First-principles data

We ran PBE on a substitutional Al impurity at the Mg site in MgTlY (space group P-62m) (11.1% Al substitution) (remark: doubtful) and found that its density of states N(E) averaged over approximately EF ± 0.4 eV is 0.395 states/eV per atom.